DFT results

Ga2Zn2Y (space group I4/mmm, No. 139) by PBEsol -> elastic stiffness constant C33 135.9 GPa, elastic stiffness constant C44 51.14 GPa, direction-averaged Drude plasma frequency 5.277 eV, free-carrier plasma energy in the ab plane 5.767 eV, unscreened plasma frequency along c 4.124 eV, orientation-averaged ρλ product 16.11 10⁻¹⁶ Ω m²
Ta4AlGe (space group I422) by HSE06 -> mean density of states in a window of roughly ±0.2 eV centred on EF 0.445 states/eV per atom, modulus of rigidity (Hill average) 119.9 GPa, Young's modulus (Voigt–Reuss–Hill average) 301.9 GPa, elastic stiffness constant C11 306.4 GPa, elastic stiffness constant C12 183.8 GPa, elastic stiffness constant C13 136.5 GPa
Li6NO5I (space group F-43m, No. 216) by HSE06 (remark: doubtful) -> direction-averaged hole mass mh (harmonic mean) 2.777 m0
Ir4SeS3F4 (space group R3m, No. 160) by HSE06+D3 -> density ρ 8.606 g/cc, nearest-neighbor distance averaged over all atoms 2.257 Å, a 6.729 Å, c-axis length 15.06 Å, avg. distance from S to its 3 NNs 2.243 Å, avg. distance from Se to its 3 NNs 2.356 Å